Simulation summary

With DFT-LDA, we obtain for a neutral sulfur-on-antimony antisite defect (site 2 of 2) in ordered Sb2S1.5Te1.5 (space group P-1) (vs. pure elements, 30 atoms/cell) an E_form of 1.2 eV.
Calculations on a neutral titanium-site vacancy in NbTiZrN3 (space group Imm2) (vs. pure elements, 30 atoms/cell) with PW91 (remark: doubtful: it includes the strain energy of another functional's geometry) yield an E_form of 2.4 eV.